formula; space group; system; method; remark; result
free-standing Hf₀.₅Zr₀.₅O₂ slab (parent phase: polar orthorhombic Pca21, orientation: (111), cation layers: 5); -; polar axis c, Hf and Zr in alternate planes, at -3% biaxial strain, bare, faces named by its polarization as cut; one-shot HSE06 on r²SCAN+rVV10 orbitals and geometries; "not checked against measurements; the film left that phase as it relaxed, and what it became depends on the search"; "(E_slab − N·E_bulk)/(2A), with E_bulk at the same strain as the slab 1.015 J/m2; energy difference ΔE relative to the undeformed monoclinic (P21/c) bulk crystal 418.3 meV per cation"
gas-phase dissociation TiCl3(OiPr)⁺ → TiCl2(OiPr) + Cl⁺; -; -; ωB97M-V//ωB97X-D3(BJ); "not checked against measurements; the ion is at best metastable"; reaction energy for dissociation at 0 K 6.62 eV
clean (110) surface of GaP; -; reaction Si (adatom) + Ga (top layer) → Si (top layer) + Ga (adatom) (an adatom's exchange into the top layer), 1.25 nm² cell; r²SCAN+rVV10; not checked against measurements; "activation energy barrier (Ea) 0.83 eV; reverse activation barrier Ea(rev) 1.63 eV; overall barrier height, largest energy difference between any state and a later, higher one 0.83 eV"
4H-SiC; P63mc; interstitial Cl, in the lowest form on its migration path; DFT-HSE06; not checked against measurements; "Ω_rel for q = +1 with EF at the valence-band maximum 16.4 Å3; V_rel (q = +1, EF = CBM) 16.8 Å3"
oxygen vacancy in amorphous Ga–Zn–O (Ga:Zn = 1:1); -; 32 sampled sites that can trap electrons, Fermi level at the conduction band minimum; HISS; "a learned potential made the glass; not checked against measurements"; "proportion of sites with a stable charge of 0 94 %; proportion of sites with a stable charge of +2 6 %"
low-density non-crystalline InGaZnO₄ (mass density 4.75 g/cm³); -; "O atom (neighbours Ga at 1.82 Å (which has 4 O), Zn at 1.95 Å (4 O), In at 2.02 Å (6 O), In at 2.61 Å (6 O); 3.82 Å from the defect) at an O vacancy (charge +2; the missing O was bonded to 1 In, 1 Ga and 1 Zn; nearest metals Zn at 2.3 Å, In at 3.3 Å, Ga at 3.3 Å and In at 3.6 Å)"; HSE06 on r²SCAN geometries; "such values missed their lab check; a learned potential made the glass; the sign means little, as η is near 1"; "¹⁷O NMR quadrupolar coupling parameter C_Q 4.03 MHz; EFG asymmetry parameter η 0.98"
OSiO adsorbed on Ni-terminated δ-Ni2Si(100) (axes b < a < c); -; -; RPBE//rev-vdW-DF2; the same calculation in rev-vdW-DF2 missed its lab check; ΔEf (vs. H₂O(g), SiH₄(g), H₂(g)) -0.87 eV
a single Pt adatom on one layer of pseudomorphic Pt on Ru(0001); -; -; RPBE; "not checked against measurements; the added element's arrangement is assumed"; Ea for hopping along the fast-diffusion direction 0.164 eV
adlayer of EtCp on Ni/Si-terminated NiSi(010) (axes b < a < c); -; 1.73 nm² cell; rev-vdW-DF2; "not checked against measurements; lies above a mixture of thinner and denser layers in rev-vdW-DF2"; average formation energy per adsorbate with respect to CH₄ and H₂ gases, 4.0 adsorbates/nm² 6.46 eV
adsorbed atomic Ti on Si/Ti-terminated TiSi₂(001) (C49 structure); -; ideal cut; r²SCAN + transition-state theory with r²SCAN vibrations; "this method missed its lab check on pure metals' adatoms; its lowest form is Ti on Si's site plus Si adatom; a lower path may exist; uses lower magnetic states in which it wasn't relaxed; this ideal face wouldn't be stable in equilibrium"; "log10[Dd (cm²/s)] across [100] at T = 300 °C -25.2; log10 surface mass diffusivity δD [cm³/s], stoichiometric crystal, across [100], 100 °C -66.9; log10 surface mass diffusivity δD [cm³/s], stoichiometric crystal, across [100], 300 °C -46.0; log10 surface mass diffusivity δD [cm³/s], stoichiometric crystal, across [100], 400 °C -40.2"
amorphous oxide of In and Ga in the atomic ratio 3:1; -; "O atom (bonded to 3 In; to 4 In without the defect; 3.23 Å from the defect) at interstitial H (charge +1; as a hydroxyl; nearest metals Ga at 2.4 Å, In at 2.5 Å, Ga at 2.5 Å, In at 2.6 Å and In at 3.3 Å)"; HSE06 on r²SCAN geometries; "such values missed their lab check; a learned potential made the glass"; ¹⁷O NMR quadrupolar coupling parameter C_Q 5.51 MHz
coincidence interface of Cu(111) with Ti(0001); -; matched at 4:3 surface cells, rotated by 30°, Ti strained by -0.6% and -0.6%; RPBE; "not checked against measurements; an idealized interface"; work of separation between the interfacial Cu layer and the rest of the Cu 2.06 J/m2
Y- and Nb-codoped o-HfO₂ (Pca2₁), Y at 6.25% and Nb at 6.25% of the cation sublattice; -; (001) film at 0% biaxial strain, one quasi-random Hf28Y2Nb2O64 cell, single domain, axis 1 the long one and 3 along the polarization as counted from fluorite; DFT-PBEsol; not checked against measurements; d33,f along the film normal -3.67 pm/V
hydroxylated wz-ZnO(0001) slab with a bridging OH surface density of 5.6 nm⁻²; -; tetrakis(dimethylamido)hafnium adsorbed, 1.08 nm² cell, gas at 10 Pa; transition-state theory on rev-vdW-DF2//r²SCAN+rVV10; "not checked against measurements; includes a rearrangement of the surface; the polar slab has an unscreened field"; log10(equilibrium coverage) of the molecularly adsorbed species at 250 °C, as a fraction of sites and with reactions neglected 0.0
Tc–Ag pair (neutral atoms, isolated); -; lowest electronic state found, spin-unrestricted; scalar-relativistic r²SCAN; -; ⟨S²⟩ at 2.4 Å 6.12
zincblende InP; -; Si substitutional on In complexed with a vacant In site (Si_{In}–Va_{In}), charge -2, Cs symmetry, atom: the defect's Si, with 4 P as neighbours; DFT-r2SCAN; further local modes may be missing; "highest single-atom vibrational wavenumber with all other atoms frozen 364 1/cm; single-atom vibrational frequency along the axis of intermediate stiffness with all other atoms frozen 324 1/cm; Einstein-oscillator wavenumber ν̃_E for one atom vibrating along its axis of smallest force constant in an otherwise rigid lattice 321 1/cm"
O at an interstitial site in amorphous In-Ga oxide (In:Ga = 1:5 at. ratio); -; charge 0, as a peroxide ion, with O bonded to Ga at 1.96 Å, Ga at 1.98 Å, and O bonded to In at 2.06 Å, In at 2.26 Å; DFT-r2SCAN; a learned potential made the glass; "length of the O-O bond 1.447 Å; highest harmonic LVM wavenumber of the defect in a rigid host 974 1/cm; ⟨q_Bader⟩ of those O atoms -0.71 e"
gas-phase reaction BiCl → Bi + Cl; -; -; r²SCAN-D4//PBE0-D3(BJ); "not checked against measurements; spin-orbit coupling is treated only roughly"; DH_298 (bond dissociation enthalpy) 302.7 kJ mol⁻¹
the gas-phase dissociative ionization e⁻ + Ru(CO)2 → Ru(CO) + CO⁺ + 2 e⁻; -; -; CCSD(T)//ωB97X-D3(BJ); not checked against measurements; thermochemical threshold Eth(0 K) 15.90 eV
orthorhombic RbHg₂; Imma, orthorhombic; r2SCAN structure, axes a < b < c; r²SCAN + spin-orbit coupling; -; "specific Sharvin conductance, (001) plane 0.279 ×10¹⁵ S/m²; specific Sharvin conductance, (100) plane 0.337 ×10¹⁵ S/m²; specific Sharvin conductance, (010) plane 0.353 ×10¹⁵ S/m²; specific Sharvin conductance, (110) plane 0.338 ×10¹⁵ S/m²; specific Sharvin conductance, (101) plane 0.315 ×10¹⁵ S/m²; specific Sharvin conductance, (011) plane 0.311 ×10¹⁵ S/m²"
cubic V₃Si; Pm-3n, cubic; random vacancies on the V sublattice, 6.2 per 100 lattice sites, or 8% of the V sites, atoms at rest, averaged over directions; LDA + Kubo-Greenwood on PBEsol geometries; not checked against measurements; "ρ0 104 μΩ·cm; ratio of residual resistivity ρ0 to defect content 17 μΩ cm per % of sites"
cyclo[CH(SiH)CHCHCHCH]* → cyclo[CH(Si)CHCHCHCH]* + H* on Co/Si-terminated CoSi₂(110); -; -; r²SCAN+rVV10//rev-vdW-DF2; "the same calculation in rev-vdW-DF2 missed its lab check; the saddle has no imaginary mode on a rigid slab"; reaction barrier measured from the adsorbed reactant 0.50 eV
gaseous Ta(NtBu)(NEt2)2; -; name: (tert-butylimido)bis(diethylamido)tantalum; ωB97M-V//ωB97X-D3(BJ); not checked against measurements; "vertical ionization potential 6.20 eV; IP_ad (cation rearranges during geometry optimization) 5.65 eV; VEA 0.36 eV; EA (adiabatic) 0.50 eV; anion vertical detachment energy 0.55 eV"
OH-terminated α-cristobalite SiO₂(101) bearing 4.9 single Si–OH groups per square nanometer; -; "Mg atom (in C5H5Mg; bonded to 5 C, and to 2 O of the surface) of the adsorbed product of the step O-H* + MgCp2 → O-Mg(C5H5)* + CpH, coverage 0.61 per nm²"; HSE06 ΔSCF on r²SCAN+rVV10 geometries; "not checked against measurements; the product may have lower forms"; core-level Mg 2p3/2 binding-energy shift (relative to Mg bonded to 10 C in gaseous MgCp2) -0.10 eV
the gas-phase reaction BF3(NH3) → BF3 + NH3; -; -; PBE0-D3(BJ); -; "d_reactant(B-N), leaving ligand 1.670 Å; total bond order to the leaving ligand (Wiberg-Mayer analysis) 0.59; relaxed force constant of the breaking bond 146 N/m; net charge on the dissociating ligand in the undissociated reactant from Bader analysis 0.12 e; ΔE_elec for dissociation into unrelaxed fragments 198 kJ mol⁻¹"
an isolated pair of neutral P and Mo atoms; -; lowest electronic state found, the interaction energy over the bare nuclei's repulsion; scalar-relativistic r²SCAN; not checked against measurements; "interatomic screening function at 0.5 Å separation 0.0654; interatomic screening function at 0.6 Å separation 0.0448; interatomic screening function at 0.7 Å separation 0.0322; interatomic screening function at 0.8 Å separation 0.0235; interatomic screening function at 0.9 Å separation 0.0169; interatomic screening function at 1 Å separation 0.0119"
amorphous TiO₂ with 4.1 OH per 100 Å² of surface; -; "reaction O-[C4H12NSi]* + Hf(NMe2)4 → O-Hf(NMe2)3* + [C4H12NSi]NMe2* (Hf(NMe2)4 = tetrakis(dimethylamido)hafnium) at a full inhibitor layer of bis(dimethylamino)dimethylsilane (bound by SiMe2(NMe2)2 + H* → SiC4H12N* + C2H7N; 2.0 per nm²), less one molecule per cell,, 1.46 nm² cell"; rev-vdW-DF2//r²SCAN+rVV10; "not checked against measurements; one patch of a glass that a learned potential made"; reaction energy to the adsorbed products, relative to the separated reactants -1.04 eV
alpha-Ga2O3; R-3c; Au on Ga's site; r²SCAN with HSE06 band edges; "spin-orbit coupling matters here, and is left out; less sure for a partly filled d or f shell; the host's gap may be too narrow"; "ε(2+/1+) − Ev 1.99 eV; Ec − ε(2+/1+) 2.65 eV; ε(1+/0) − Ev 2.46 eV; Ec − ε(1+/0) 2.17 eV; ε(0/1-) − Ev 3.43 eV; Ec − ε(0/1-) 1.21 eV"
pre-reactive complex for gas-phase ligand exchange between Ga(CH₃)₃ and Zn(C₂H₅)₂ to form Ga(C₂H₅)(CH₃)₂ and Zn(C₂H₅)(CH₃); -; singlet; r²SCAN-D4//ωB97X-D3(BJ); not checked against measurements; ΔH(298 K) relative to separated reactants -32.6 kJ mol⁻¹
adsorbed MoO₂Cl on Si-terminated Mo₃Si(110); -; -; r²SCAN+rVV10//rev-vdW-DF2; the same calculation in rev-vdW-DF2 missed its lab check on binding energies; "adsorption free energy in the harmonic approximation at 200 °C and 10 Pa -3.03 eV; adsorption free energy in the harmonic approximation at 300 °C and 10 Pa -2.73 eV; adsorption free energy in the harmonic approximation at 400 °C and 10 Pa -2.43 eV"
loss of a neutral Sr atom from gaseous SrH⁺ to give H⁺; -; -; ωB97M-V//ωB97X-D3(BJ); not checked against measurements; reaction energy for dissociation at 0 K 9.92 eV
substitutional Hf on one Si site 4.1 Å below the Si-terminated NbSi₂(10-12) surface; -; -; RPBE on rescaled rev-vdW-DF2 geometries; the same calculation in rev-vdW-DF2 missed its lab check on pure metals; formation energy of substitutional Hf on the Si site (referenced to the elemental solids) 1.51 eV